With r2SCAN+rVV10//rev-vdW-DF2, we obtain for cyclo[C(CH2CH3)(SiCl2)CHCHCHCH]* on Ni/Si-terminated NiSi(111) (remark: the same calculation in rev-vdW-DF2 missed its lab check) a formation energy (gas-phase reference states: CH4, SiH4, HCl, H2) of 3.82 eV.
With DD-r2SCAN, we obtain for N replacing O in orthorhombic HfO2 [Pca2_1] (global-minimum configuration found for each charge state) (remark: not checked against measurements) a V_rel (q = 0) of 1.9 Å^3.
With PBEsol on rescaled r2SCAN geometries, we obtain for a free-standing 0.48 nm diameter [100] nanowire of Mo3Si [Pm-3n] (6 atoms per repeat, as Mo4Si2) (remark: this method missed its lab check on elements' work functions; counted from a Fermi level inside its gap) an electron work function of 4.41 eV.
With r2SCAN+rVV10//rev-vdW-DF2, we obtain for the reaction cyclo[CH(SiI)CHCHCHCH]* → cyclo[CH(Si)CHCHCHCH]* + I* on Ru/Si-terminated CsCl-type RuSi(110) (remark: not checked against measurements) a ΔE_rxn (species adsorbed separately) of 0.08 eV.
With LAK on r2SCAN geometries, we obtain for an O atom (bonded to 2 Ga and 1 Zn at 1.84 to 1.97 Å) in amorphous phase of In-Ga-Zn-O with 2:1:1 cation stoichiometry (pristine structure from quench run 1) (remark: such values missed their lab check; a learned potential made the glass) a C_Q (e²qQ/h) of ¹⁷O of 3.54 MHz.
With r2SCAN+rVV10, we obtain for the etch step (*Ge)(*Si)SiCl2 + HCl(g) → (*Si)SiCl3 + *GeH (HCl breaking the Si-Ge back bond; once the site has reacted with 1 Cl2; Ge in place of one of the site's Si neighbours) on dimer-reconstructed Si(100)-(2×1) surface with each dimer atom capped by one Cl (A = 1.18 nm² per surface cell) (remark: includes the strain of a crowded layer) a new Si–Cl bond length in the product of 2.04 Å and a new Ge–H bond length in the product of 1.53 Å.
Calculations on gaseous AlCl(NEt2) (name: chloro(diethylamido)aluminium) with PBE0-D3(BJ)//ωB97X-D3(BJ) (remark: not checked against measurements) yield a VIE of 7.83 eV, an adiabatic ionization energy of 6.47 eV, a vertical electron affinity of 1.05 eV, an electron affinity (adiabatic) of 1.65 eV and an E(neutral) − E(anion) at the anion's equilibrium geometry of 2.10 eV.
With B2GP-PLYP-D3(BJ)//ωB97X-D3(BJ), we obtain for the gas-phase dissociative electron attachment e⁻ + AlMe2(NiPr2) → AlMe(NiPr2)⁻ + CH3 (remark: not checked against measurements) a thermochemical threshold at 0 K of 2.59 eV.